Computed values

compound & space group & case & method & remark & surface energy per unit area [J/m²] \\
\hline
Fe3PtPd2 & P4/mmm & (110) surface, 3.8 Å film & PBEsol & doubtful: it includes the strain energy of another functional's geometry & 2.40 \\